Simulation summary

| crystal | system | functional | remark | result |
|---|---|---|---|---|
| interstitial O at the asymmetric 40.5° grain boundary (5 -14 3)/(-5 -13 6) (Σ23) in bcc Mo | site ranked 2 of 86 from the most stable by a learned potential, 0.66 solute atoms per nm² | r²SCAN + Landauer transport | this method missed its lab check on pure metals' clean boundaries | increase in resistance-area product over the clean boundary 0.052 fΩ m²; resistance-area product 0.979 fΩ m²; average electron reflection coefficient, incident from the (5 $\bar{1}$4 3) grain 54.7 %; average electron reflection coefficient, incident from the ($\bar{5}$ $\bar{1}$3 6) grain 54.1 %; Landauer conductance per unit area 0.5554 ×10¹⁵ S/m² |
| H impurity at the hcp Ru (11$\bar{2}$1)[1$\bar{1}$00] symmetric tilt GB | interstitially segregated, 1.19 solute atoms per square nanometre | r²SCAN + Landauer transport | this method missed its lab check on pure metals' clean boundaries; the solute hardly binds there; the solute's site lies off the boundary plane; may not be converged | increase in resistance-area product over the clean boundary 0.011 fΩ m²; resistance-area product 0.407 fΩ m²; mean electron reflection probability 38.9 %; Landauer conductance per unit area 0.9565 ×10¹⁵ S/m² |